First-principles data

Crystal	Space group	Theory	Remark	Highest optical phonon frequency at Γ [cm-1]
triclinic C22H22MnN8O6S2	P-1	r2SCAN+rVV10	without LO-TO splitting	3329
monoclinic BiCuF5	C2/c	r2SCAN	has imaginary modes; without LO-TO splitting	562
monoclinic BaTbAgS3	C2/m	r2SCAN+rVV10	without LO-TO splitting	297
KNaMnO2	Cccm	r2SCAN+U	without LO-TO splitting	606
cubic K4PbNp3O12	Im-3m	r2SCAN	has imaginary modes; without LO-TO splitting	745
monoclinic MgGe2O5	C2/c	r2SCAN	has imaginary modes; without LO-TO splitting	895
orthorhombic rubidium cadmium bromide	Pnma	r2SCAN+rVV10	without LO-TO splitting	180
MgGa2Te4	P-42m	r2SCAN+rVV10	without LO-TO splitting	276
tetragonal Mn2FeGe5	P-4n2	r2SCAN	without LO-TO splitting	330
monoclinic KBPO4F	Cc	r2SCAN	without LO-TO splitting	1292
rhombohedral Lu3ScO6	R-3	r2SCAN	without LO-TO splitting	659
tetragonal LaZnBiO	P4/nmm	r2SCAN	without LO-TO splitting	370